Within WC, Zr3NbTi2Ge4 (Amm2) (remark: doubtful: it includes the strain energy of another functional's geometry) is found to have an energy of mixing from Zr2TiGe2 and Nb2TiGe2 in the P4/mbm structure of 6.493 meV/atom.